| formula | space group | measured | functional | result |
|---|---|---|---|---|
| Mg₂Zn₂STe₃ | Pmm2, orthorhombic | - | HSE06 | crystal density 4.319 g/cm^3; ⟨dNN⟩ 2.557 Å; cell length a 4.298 Å; unit cell dimension b 8.710 Å; c 6.103 Å; average Zn-site bond length (4 nearest neighbors) 2.609 Å |
| Nb₂TiMo₂ intermetallic | I4/mmm, tetragonal | - | r²SCAN | crystal density 8.455 g/cm^3; ⟨dNN⟩ 2.773 Å; cell length a 3.198 Å; c 16.34 Å; average Ti-site bond length (8 nearest neighbors) 2.833 Å |
| Fr₄CuBr₃ (francium copper bromide) | Cmmm, orthorhombic | - | HSE06 | crystal density 4.635 g/cm^3; ⟨dNN⟩ 3.753 Å; cell length a 10.69 Å; unit cell dimension b 15.07 Å; c 5.320 Å; average Cu-site bond length (6 nearest neighbors) 3.798 Å |
| PbTiTeO₆ | P312, trigonal | - | r²SCAN | crystal density 6.274 g/cm^3; ⟨dNN⟩ 2.006 Å; cell length a 5.221 Å; c 5.367 Å; average Ti-site bond length (6 nearest neighbors) 1.970 Å |
| Hf₄GeC₃ | Pm3̄m, cubic | - | r²SCAN | crystal density 11.95 g/cm^3; ⟨dNN⟩ 2.427 Å; cell length a 4.854 Å; C–neighbour distance averaged over the 6 closest atoms 2.427 Å; Ge–neighbour distance averaged over the 6 closest atoms 2.427 Å |
| InAl₃P₄ (indium aluminum phosphide) | Pmm2, orthorhombic | - | r²SCAN | crystal density 3.056 g/cm^3; ⟨dNN⟩ 2.390 Å; cell length a 3.942 Å; unit cell dimension b 7.898 Å; c 5.579 Å; Al–neighbour distance averaged over the 4 closest atoms 2.380 Å |
| RuB (ruthenium boride) | P6₃/mmc, hexagonal | - | r²SCAN | crystal density 9.216 g/cm^3; ⟨dNN⟩ 2.118 Å; cell length a 3.384 Å; c 4.067 Å; average Ru-site bond length (6 nearest neighbors) 2.202 Å |
| BaSrCaWO6 | F-43m | - | HSE06 | crystal density 6.234 g/cm^3; ⟨dNN⟩ 2.157 Å; cell length a 8.342 Å; average W-site bond length (6 nearest neighbors) 1.914 Å |
| Zn4SSeTe2 | R3m | - | r²SCAN | crystal density 5.259 g/cm^3; ⟨dNN⟩ 2.472 Å; cell length a 4.126 Å; c 40.35 Å; average Zn-site bond length (4 nearest neighbors) 2.528 Å |
| InGaNAs | P3m1 | - | r²SCAN | crystal density 5.977 g/cm^3; ⟨dNN⟩ 2.216 Å; cell length a 3.767 Å; c 18.55 Å; average N-site bond length (4 nearest neighbors) 2.198 Å |
| InGa₃Al₂P₆ (indium gallium aluminum phosphide) | C222, orthorhombic | - | r²SCAN | crystal density 3.681 g/cm^3; ⟨dNN⟩ 2.381 Å; cell length a 5.545 Å; unit cell dimension b 16.59 Å; c 5.531 Å; average P-site bond length (4 nearest neighbors) 2.398 Å |
| In₂AsSb | Pmm2, orthorhombic | - | r²SCAN | crystal density 5.571 g/cm^3; ⟨dNN⟩ 2.707 Å; cell length a 4.480 Å; unit cell dimension b 13.49 Å; c 6.308 Å; average In-site bond length (4 nearest neighbors) 2.745 Å |
| PbSnS2 | P4/nmm | PbSnS2 (teallite, Pnma): density 6.36 g/cm³ | PBEsol | crystal density 6.571 g/cm^3; ⟨dNN⟩ 2.866 Å; cell length a 4.110 Å; c 11.67 Å; average Pb-site bond length (6 nearest neighbors) 2.928 Å |
| Sn₂HgZn₃Te₆ (tin mercury zinc telluride) | P3m1, trigonal | - | r²SCAN | crystal density 5.641 g/cm^3; ⟨dNN⟩ 2.766 Å; cell length a 4.408 Å; c 24.48 Å; average Sn-site bond length (4 nearest neighbors) 3.108 Å |
| wolframite-type ScNbO₄ | P2/c, monoclinic | - | r²SCAN | crystal density 4.801 g/cm^3; ⟨dNN⟩ 1.942 Å; cell length a 4.821 Å; unit cell dimension b 5.688 Å; c 5.093 Å; β (conventional cell) 91.08 ° |
| Sr₂PdPtGe₆ (strontium palladium platinum germanide) | Amm2, orthorhombic | - | PBEsol | crystal density 7.484 g/cm^3; ⟨dNN⟩ 2.645 Å; cell length a 6.309 Å; unit cell dimension b 6.351 Å; c 10.11 Å; Pd–neighbour distance averaged over the 5 closest atoms 2.490 Å |